Formula, Space group, observed, Method, Result
Co5Ga4Mn, "R-3m, No. 166", -, r²SCAN, ρ 8.94 g/cm³; energy above the convex hull of competing phases 1 meV atom⁻¹; crystal binding energy relative to isolated atoms 4.03 eV per atom; total density of states (TDOS) at EF 0.58 per eV per atom
CoInSc2, "P4/mmm, No. 123", -, r²SCAN+rVV10, ρ 5.80 g/cm³; energy above the convex hull of competing phases -10 meV atom⁻¹; crystal binding energy relative to isolated atoms 4.49 eV per atom
MgO, -, density 3.5 g/cm³ (theoretical density), r²SCAN+U+rVV10, ρ 3.62 g/cm³; energy above the convex hull of competing phases -1578 meV atom⁻¹
LiTe6Zr3, "P-3m1, No. 164", -, rev-vdW-DF2, ρ 6.25 g/cm³; energy above the convex hull of competing phases 9 meV atom⁻¹; total density of states (TDOS) at EF 0.37 per eV per atom
delafossite AgAlO2, "R-3m, No. 166", -, r²SCAN, ρ 6.30 g/cm³; energy above the convex hull of competing phases -59 meV atom⁻¹; crystal binding energy relative to isolated atoms 5.21 eV per atom
GeHfTe3, "Pnma, No. 62", -, r²SCAN, ρ 6.29 g/cm³; energy above the convex hull of competing phases 30 meV atom⁻¹; crystal binding energy relative to isolated atoms 4.00 eV per atom
AgGeP3Si, "Cm, No. 8", -, r²SCAN+rVV10, ρ 4.19 g/cm³; energy above the convex hull of competing phases 32 meV atom⁻¹; crystal binding energy relative to isolated atoms 3.86 eV per atom
Ca2CuO8P2, "P-1, No. 2", -, r²SCAN+U+rVV10, ρ 3.35 g/cm³; energy above the convex hull of competing phases 4 meV atom⁻¹
N7Si4SrY, "P6_3mc, No. 186", -, r²SCAN, ρ 4.18 g/cm³; energy above the convex hull of competing phases -2 meV atom⁻¹; crystal binding energy relative to isolated atoms 5.93 eV per atom
CaIn7, "Fm-3m, No. 225", -, r²SCAN, ρ 6.70 g/cm³; crystal binding energy relative to isolated atoms 2.55 eV per atom; total density of states (TDOS) at EF 0.50 per eV per atom
BaGeO6Te, "P-6c2, No. 188", -, r²SCAN, ρ 5.46 g/cm³; energy above the convex hull of competing phases -62 meV atom⁻¹; crystal binding energy relative to isolated atoms 4.76 eV per atom
Mg2Mn3O8, "P6_3mc, No. 186", -, r²SCAN+U, ρ 4.28 g/cm³; energy above the convex hull of competing phases 21 meV atom⁻¹
B2BaNaO6Y, "R-3, No. 148", -, r²SCAN, ρ 4.11 g/cm³; energy above the convex hull of competing phases 12 meV atom⁻¹; crystal binding energy relative to isolated atoms 6.35 eV per atom
ZnHPO4·H2O, "P1, No. 1", -, r²SCAN+rVV10, ρ 2.78 g/cm³; energy above the convex hull of competing phases 26 meV atom⁻¹; crystal binding energy relative to isolated atoms 4.34 eV per atom
Al2SiZn, "P4/mmm, No. 123", -, r²SCAN+rVV10, ρ 4.05 g/cm³; energy above the convex hull of competing phases 192 meV atom⁻¹; crystal binding energy relative to isolated atoms 3.31 eV per atom; total density of states (TDOS) at EF 0.33 per eV per atom
ordered HgTe0.75Se0.25, "P-4m2, No. 115", -, r²SCAN+rVV10, ρ 7.89 g/cm³; energy above the convex hull of competing phases 13 meV atom⁻¹; crystal binding energy relative to isolated atoms 1.82 eV per atom; total density of states (TDOS) at EF 0.01 per eV per atom